Calculated properties

formula & space group & system & theory & remark & ΔE$_{sub}$ [eV] \\
\hline
rhombohedral Ga$_{7}$InP$_{8}$ & No. 160 & Te on the P site (TeP) (site 3 of 8), 1 of 24 replaced & PET-OMat-S (machine-learned potential) & - & 0.68 \\
orthorhombic Co$_{5}$RuTa$_{2}$ & No. 65 & Nb on the Ta site (NbTa), 1 of 8 replaced & r2SCAN+SOC & doubtful: it includes the strain energy of another functional's geometry & 0.30 \\